Calculated properties

[LDA on PBEsol geometries] Co65W35 as a non-crystalline solid, MQ structure, ferromagnetic initial magnetization (remark: not fully relaxed; a learned potential made the glass): density of states at the Fermi level = 1.2 states/(eV atom)
[r²SCAN on PBEsol geometries] cubic Al3Sc (space group Pm-3m), zirconium atoms randomly occupying scandium lattice sites, 12.0 defects per 100 lattice sites, i.e. 48% of the Sc sublattice: density of states at the Fermi level = 0.29 states/(eV atom)